Computed values

Compound	Case	Method	Remark	log10(k_f/s⁻¹) with zero-point energy correction at 125 °C	log10(k_f/s⁻¹) with zero-point energy correction at 400 °C	Common logarithm of the zero-point-corrected back-reaction rate in s⁻¹ at 125 °C	Common logarithm of the zero-point-corrected back-reaction rate in s⁻¹ at 400 °C
dangling bond of Si3≡Si• type near the Si(001)/HfSiO4 interface	0.6 Å into the Si from interface 1, the upper (001) face of Si against HfSiO4, total charge 0, reaction: Si-H + H2O → Si-OH + H2	RPBE + transition-state theory with a kT/h prefactor	one path at one site in one model; not checked against measurements	-8.7	0.4	-3.5	3.4